We ran PET-MAD-S 1.6+D3(BJ) (machine-learned potential) on an Au_Si^× center in rhombohedral RbAu3Si (R3, rhombohedral) (supercell size: 35 atoms, reference: pure elements) and found that its formation enthalpy is 0.93 eV. When a v_Ba^× center in rhombohedral BaCu (R-3m, rhombohedral) (supercell size: 28 atoms, chemical potential limit: Ba-rich) is calculated with PBEsol, the formation enthalpy is 1.97 eV.